Computed values

bare monoclinic-phase HfO2 (-111) substrate, Cl atom (bonded to 2 Hf of the surface) of reacted SiMe2Cl2 (split into C2H6ClSi (on Hf and O) and Cl (on Hf)), adsorbed at an areal density of 0.76/nm² by HSE06 ΔSCF on r²SCAN+rVV10 geometries (remark: not checked against measurements; other products may be lower) -> core-level Cl 2p3/2 binding-energy shift (relative to Cl bonded to Si in gaseous SiMe2Cl2) -2.24 eV
clean Pt(111) surface, Cl atom (in Cl3Si; bonded to Si, and to Pt of the surface) of reacted SiHCl3 (split into Cl3Si (on Pt) and H (on Pt)), adsorbed at an areal density of 0.94/nm² by RPBE ΔSCF on r²SCAN+rVV10 geometries (remark: not checked against measurements; other products may be lower) -> Cl 2p3/2 binding energy shift relative to Cl bonded to Si in gas-phase SiHCl3 (work function of the adsorbate-free surface added) -2.29 eV